- non-crystalline SiO2 with 4.1 surface OH groups per square nanometer, reaction C3H9Si* + H2 → C3H10Si + H* at a full inhibitor layer of hexamethyldisilazane (bound by SiMe3(NHSiMe3) + H* → SiC3H9* + SiC3H11N; 2.8 per nm²), 1.45 nm² supercell, gas pressure 10 Pa: transition-state theory on rev-vdW-DF2//r²SCAN+rVV10 (remark: r2SCAN+rVV10 missed its lab check on layers' densities and losses; one patch of a glass that a learned potential made; the slab has a lower form) Ea(from adsorbed state, 250 °C) in the Arrhenius rate law 2.38 eV, common logarithm of the forward reaction rate coefficient (per second, from the adsorbed state) at 250 °C -13.7, lg(k_rev/s⁻¹), T = 250 °C -2.8, log10 of the reactive uptake coefficient at 250 °C -25.6
- silicon, interstitial N, 1 × 10²⁰ cm⁻³ neutral defects, each with 1 unpaired spin: r²SCAN + T-matrix and Boltzmann transport (remark: this method missed its lab check; leaves out scattering by the defect's spin or reorientation) lattice thermal conductivity κL at 300 K with the defect modeled as a massless force-constant perturbation 104 W/(m K)
- amorphous phase of In-Ga-Zn-O with 1:2:1 cation stoichiometry, H atom (of a hydroxyl; nearest O at 1.003 and 1.60 Å; its O has Ga at 1.89 Å (which has 4 O), In at 2.31 Å (6 O)) at interstitial H (charge -1; as a hydroxyl; nearest metals Ga at 2.3 Å, In at 2.5 Å, Ga at 2.6 Å, In at 2.8 Å and Ga at 2.9 Å): HSE06 on r²SCAN geometries (remark: such values missed their lab check, which had only other elements; a learned potential made the glass; it may ionize in a larger cell; metals trap two of the electrons, and in HSE06 such forms are almost never as stable as charge +1; includes a lasting rearrangement of the glass) ²H quadrupole coupling constant C_Q 0.183 MHz, electric field gradient asymmetry parameter 0.17
- clean (0001) facet of Ru, reaction Ru(PhEt)(Et-chd) → Ru(PhEt)* + Et-chd* (Ru(PhEt)(Et-chd) = (1-ethyl-1,4-cyclohexadiene)(ethylbenzene)ruthenium) at a full inhibitor layer of trimethoxy(propyl)silane (bound by Si(nPr)(OMe)3 → SiC6H15O3* + ½ H2; 1.9 per nm²), 1.57 nm² supercell, gas pressure 10 Pa: transition-state theory on optB88-vdW//r²SCAN+rVV10 (remark: not checked against measurements; a higher saddle may lie on the way; a spectator ligand has slipped on or left its metal; from a constrained structure, not a true saddle; the inhibitors move aside, over an unknown barrier; with estimated vibrations) lg(k_rev/s⁻¹), T = 250 °C -7.4
- unsupported (-111) nanosheet comprising 5 cationic layers of m-ZrO2 (P21/c), with 4 adsorbed HF per face in a 44 Å² surface unit cell: LDA on r²SCAN+rVV10 geometries (remark: not checked against measurements) surface formation energy (mean of both faces, relative to the crystal and free HF at 0 K) -1.29 J/m^2, E − E_ref (ref.: bulk monoclinic P21/c with isolated HF at 0 K) -357.6 meV per cation, average adsorption energy E_ads per HF molecule, referenced to the clean slab (negative if favourable) -1.790 eV
- gas-phase dissociative electron attachment e⁻ + 4-CF3C6H4NH2 → C7H4F3 (SMILES FC(F)(F)c1cc[c]cc1) + NH2⁻, parent molecule: 4-(trifluoromethyl)aniline: B2GP-PLYP-D3(BJ)//ωB97X-D3(BJ) (remark: not checked against measurements) thermochemical threshold Eth(0 K) 3.89 eV
- clean W(110) single-crystal surface, ordered monolayer of the sulfonic acid C12H26O3S (R-SO3H → RSO3* + ½ H2, R = dodecyl), surface density 3.54 molecules per nm², 1 in each cell: rev-vdW-DF2 (remark: this kind of calculation missed its lab check) coating thickness t (highest atom of the surface before coating to highest atom of the monolayer, H ignored) 12.7 Å
- pair of neutral Ga and Re atoms in vacuum, head-on impact, CM-frame energies, lowest electronic state obtained: scalar-relativistic Hartree-Fock (remark: not checked against measurements) distance of closest approach at 300 eV 0.886 Å, distance of closest approach at 1000 eV 0.662 Å, distance of closest approach at 3000 eV 0.4874 Å